(100)-oriented TiNbO4 surface in I-4m2, t_film = 7.8 Å | LDA | density of states N(E) averaged over approximately EF ± 0.2 eV: 0.182 states/eV per atom
(110)-oriented fluorite-type AuIn2 surface, t_film = 4.7 Å | PBE | density of states N(E) averaged over approximately EF ± 0.2 eV: 0.557 states/eV per atom
δ-Al3Ni2 | PBE | density of states N(E) averaged over approximately EF ± 0.2 eV: 0.269 states/eV per atom
(010)-oriented ZrTiNiSi3 surface in Amm2, t_film = 7.4 Å | r²SCAN | density of states N(E) averaged over approximately EF ± 0.2 eV: 0.640 states/eV per atom
(110)-oriented AuInSn2 surface in P4/mmm, t_film = 9.7 Å | r²SCAN (remark: doubtful) | density of states N(E) averaged over approximately EF ± 0.2 eV: 0.439 states/eV per atom
thorium monosulfide (ThS) in Fm-3m, (110)-oriented surface, t_film = 10.0 Å | LDA | density of states N(E) averaged over approximately EF ± 0.2 eV: 0.959 states/eV per atom
TaNi2, (110)-oriented film, approximately 11 Å thick, with Al on the outermost Ni sites | PBE | density of states N(E) averaged over approximately EF ± 0.2 eV: 0.764 states/eV per atom
TiP-type zirconium monoarsenide | r²SCAN | density of states N(E) averaged over approximately EF ± 0.2 eV: 0.301 states/eV per atom